r2SCAN+rVV10 predicts that the reaction O-[C4H12NSi]* + Ru(EtCp)2 → O-Ru(EtCp)* + [C4H12NSi]EtCp* (Ru(EtCp)2 = bis(ethylcyclopentadienyl)ruthenium) at a full inhibitor layer of bis(dimethylamino)dimethylsilane (bound by SiMe2(NMe2)2 + H* → SiC4H12N* + C2H7N; 2.0 per nm²), less one molecule per cell, on amorphous TiO2 with 4.1 OH per nm² (1.46 nm² cell) (remark: not checked against measurements; an unconfirmed saddle; one patch of a glass that a learned potential made) has a transition-state energy relative to the separated reactants of 2.66 eV and a reaction barrier from the adsorbed state of 3.67 eV.
r2SCAN meta-GGA gives an O atom (bonded to 1 Ga and 3 Zn; 2.89 Å from the defect) at an O vacancy (charge +2; the missing O was bonded to 1 Ga and 2 Zn; nearest metals Zn at 2.0 Å, Zn at 2.0 Å, Ga at 2.6 Å, Ga at 2.9 Å and In at 3.7 Å) in amorphous form of InGaZnO4 (remark: not checked against measurements; a learned potential made the glass; includes a lasting rearrangement of the glass; without the cell's charged background, about 0.2 eV higher per unit of positive charge; with the core hole its sign may differ) an initial-state oxygen 1s core-electron binding energy minus its mean value in the film without defects of 0.48 eV and a defect-induced initial-state shift in the O 1s binding energy of the same atom of 0.14 eV.
ωB97X-D3(BJ) predicts that gaseous PFCl⁻ (singlet, anion of: chlorofluorophosphorus) has a d(P–F) of 1.678 Å, a d(P–Cl) of 2.163 Å and a ∠Cl–P–F of 97 °.
HSE06 on r2SCAN+rVV10 geometries predicts that Gd/Nb co-doped tetragonal HfO2 (P42/nmc) with 3.12% Gd and 3.12% Nb on the cation sites (relaxed lattice parameters and positions (zero stress), one Hf30GdNbO64 SQS, no configurational averaging) (remark: not checked against measurements; 4f levels left out) has an E_HOMO − E_HOMO(polar Pca2_1 phase), anion-aligned of -0.15 eV and a CBM relative to the polar Pca21 phase's CBM, anion-aligned of 0.19 eV.
rev-vdW-DF2 predicts that a single Ag_ad on Si(111) with all top-layer Si atoms singly H-terminated (remark: the same calculation in r2SCAN+rVV10 missed its lab check on metal adatoms) has a ΔE_ads from the free atom (negative = exothermic) of -0.465 eV.
HSE06 ΔSCF on r2SCAN+rVV10 geometries gives an O atom (in C2H4O2; bonded to C, and to Si of the surface) of reacted acetic acid (inserted into a surface Ge-Si bond) on Si0.5Ge0.5(100) with Si–OH and Ge–H on every dimer, alternating sides along the dimer row (at a coverage of 0.82/nm²) (remark: not checked against measurements; one random arrangement of the alloy; other products may be lower) an O 1s binding energy shift relative to O bonded to C in gas-phase AcOH of -1.96 eV.
ωB97X-D3(BJ) predicts that gaseous SeF6⁺ (doublet, in loosely held pieces, cation of: selenium hexafluoride) has a Hirshfeld partial charge on selenium of 0.91 e, a minimum Hirshfeld charge on a single F atom of -0.02 e, a highest q_Hirshfeld among the F atoms of 0.15 e, an unpaired spin population on selenium from Hirshfeld analysis of 0.00, a minimum F atomic spin population (Hirshfeld) of 0.00 and a highest Hirshfeld atomic spin density on any F atom of 0.99.
ωB97M-V/SMD//B3LYP-D4 with no outer waters predicts that [FeF3(OH)]2- (solvent: water) (distorted tetrahedral, quintet) has a minimum iron–fluorine Wiberg bond index of 0.24, a maximum Fe–F bond order (Wiberg) of 0.25 and a WBI(Fe–OH) of 0.32.
r2SCAN ΔSCF on r2SCAN+rVV10 geometries gives a C atom (in C4H12N2Sn; bonded to 3 H and N; C-N 1.44 Å) of the adsorbed product of the step O-Sn(NMe2)3* + H → O-Sn(NMe2)2* + HNMe2 (earlier: Sn(NMe2)4 binds at O-H and loses NMe2 as HNMe2) on α-cristobalite SiO2(101) with 4.9 single silanols per nm² (coverage 0.61 per nm²) (remark: not checked against measurements; the product may have lower forms) a C 1s binding energy shift with respect to C bound to 3 H and one N in gas-phase TDMASn of 0.58 eV, a C 1s core-level shift in the initial-state approximation, referenced to C bonded to 3 H and N in gaseous tetrakis(dimethylamino)tin of 1.42 eV and a final-state (screening) part of the C 1s shift (relative to C bonded to 3 H and N in gaseous Sn(NMe2)4) of -0.84 eV.
r2SCAN-D4//ωB97X-D3(BJ) gives the gas-phase ligand exchange Ir(CH2CHCHCH2)Cp + AlH3 → IrH(CH2CHCHCH2) + AlH2Cp (remark: not checked against measurements) an enthalpy change from reactants to products at 298 K of 143.9 kJ mol⁻¹.
r2SCAN+SOC + Boltzmann transport with a constant mean free path gives cubic Mg3Ni2Ga (space group No. 227) (r2SCAN-optimized geometry) (remark: not checked against measurements) a transverse orbital magnetoresistance Δρ/ρ at Bλ = 100 T nm (averaged over three axes) of 6.6 %, a transverse orbital magnetoresistance Δρ/ρ at Bλ = 1000 T nm (averaged over three axes) of 96 %, an orbital Δρ∥/ρ0 averaged over three axes at Bℓ = 100 T·nm of 4.0 % and an orbital Δρ∥/ρ0 averaged over three axes at Bℓ = 1000 T·nm of 40 %.
DFT (PBEsol) predicts that orthorhombic Sr10Al4Si6O (space group No. 71) (r2SCAN-relaxed structure, a < b < c) has a ballistic conductance per unit area across the (111) plane of 0.126 ×10¹⁵ S/m².
DFT (PBEsol) gives W_4 cluster on the clean Ti-terminated TiN(111) surface (most stable three-dimensional or standing geometry) (remark: includes a change of the slab's own moment; the slab's magnetism may be an artefact) a r_min(W-W) within the cluster of 2.35 Å, a minimum distance to surface Ti atoms of 2.64 Å, a Q_Bader of the cluster of -1.85 e, a total Hirshfeld spin moment of the cluster of 0.0 Bohr magnetons and an E_adh (vs. isolated cluster at its as-adsorbed geometry, positive if bound) of 13.87 eV.
ωB97X-D3(BJ) predicts that the reactant complex of the gas-phase ligand exchange BCl3 + Al(C2H5)3 → BCl2CH2CH3 + Al(C2H5)2Cl (singlet) has a relative entropy at 298 K and 1 bar (vs. separated reactants) of -162.5 J/(mol K) and a Hirshfeld charge of the first reactant fragment of 0.20 e.
B2GP-PLYP-D3(BJ)//ωB97X-D3(BJ) gives the gas-phase dissociative electron attachment e⁻ + ZnMe(hfac) → ZnMe⁻ + hfac (hfac: hexafluoroacetylacetonato) (remark: not checked against measurements) a thermodynamic threshold energy at 0 K of 3.88 eV.
r2SCAN+rVV10//rev-vdW-DF2 gives the reaction Mo(N(CH3)2)4* → Mo(N(CH3)2)3* + N(CH3)2* on Mo(111) (remark: this method puts whole depositions too far uphill) a reaction energy relative to isolated adsorbed species, without coadsorbate interactions of -3.28 eV.